Simulation summary

compound, system, method, remark, shortest bond length Zn-O [Å], longest bond length Zn-O [Å], bond length Zn-N (to the adsorbate) [Å]
hydroxylated wurtzite ZnO(0001) (5.6 bridging OH/nm²), "surface Zn atom (bonded to 3 O, and to N of the adsorbate; 1.2 Å below the adsorbate-free surface's top heavy atom) beside the adsorbed product of the step O-H* + SnMe(NMe2)3 → O-SnMe(NMe2)2* + HNMe2, coverage 0.92 × 10¹⁴ cm⁻²", r2SCAN+rVV10, the slab has an unscreened polarization field; the product may have lower forms, 1.98, 2.05, 2.04